Calculated properties

Formula, Symmetry, System, Method, Computed widest band gap in the vicinity of the Fermi level [eV], Computed energy gap between occupied and unoccupied states [eV]
Zn7S4Se3, R3, "Cl substituting for Se, 1 in 6", r2SCAN, 2.189, 0.000